According to HSE06 on r2SCAN+rVV10 geometries, a freestanding (100)-oriented tetragonal Hf0.5Zr0.5O2 (P42/nmc) thin film with a thickness of 8 cation layers (orientation given for a 3.6 Å × 3.6 Å × 5.2 Å cell, alternating hafnium and zirconium planes, biaxial strain ε = -1.5%, bare surfaces) (remark: not checked against measurements; the film left that phase as it relaxed, and what it became depends on the search) has a (E_slab − N·E_bulk)/(2A), with E_bulk at the same strain as the slab of 1.173 J m⁻², an E − E_bulk(monoclinic P21/c, unstrained) of 467.8 meV per cation and an abs(E_vac(top face) − E_vac(bottom face)) of 0.00 eV.

At the one-shot HSE06 on r2SCAN+rVV10 orbitals and geometries level, a free-standing (001) film of 6 cation layers cut from polar orthorhombic (Pca21) ZrO2 (polar axis c, with 2 × (F⁻ added on the positive face and O replaced by F on the negative face) per 27 Å² cell, faces named by its polarization as cut) (remark: not checked against measurements; the film left that phase as it relaxed, and what it became depends on the search) shows a slab excess energy over the bulk crystal and isolated HF and H2O at 0 K, divided by the combined area of both faces of -0.304 J m⁻² and an excess energy over the bulk monoclinic (P21/c) polymorph and free HF and H2O molecules at 0 K of -22.0 meV per cation.

According to r2SCAN on r2SCAN+rVV10 geometries, a freestanding (110)-oriented tetragonal HfO2 (P42/nmc) thin film with a thickness of 6 cation layers (indexed with a = 3.6 Å, b = 3.6 Å, c = 5.2 Å, coverage of 1 HCl per 26 Å² on each surface) (remark: not checked against measurements; the film left that phase as it relaxed, and what it became depends on the search) has a surface excess energy per unit area relative to the parent crystal and gaseous HCl at 0 K, averaged over both sides of 0.109 J m⁻² and a total energy referenced to the bulk monoclinic (P21/c) crystal and isolated HCl molecules at T = 0 K of 177.1 meV per cation.